Computed values

Within DFT (PBEsol), Al3GaAs3Sb (Pm) (remark: doubtful) is found to have a hole mass (harmonic mean over directions) of 0.337 m_e.

A substitutional Pd impurity in silver (1 of 27 replaced) was studied in DFT (PBE) (remark: doubtful), where its substitution energy equals -0.38 eV.